DFT results

Calculations on ZrAuGa in F-43m, #216 (-0.75% uniaxial strain along [001]) with DFT-PBEsol yield an E_strained − E_unstrained of 0.405 meV/atom and a σ (uniaxial, tension positive) of -0.788 GPa.
Calculations on zinc-blende CdSe in F-43m (+3% uniaxial strain along [111]) with DFT-HSE06 yield a theoretical band gap of 1.40 eV. In experiments on unstrained CdSe (zincblende, F-43m), the band gap is 1.7 eV (300 K).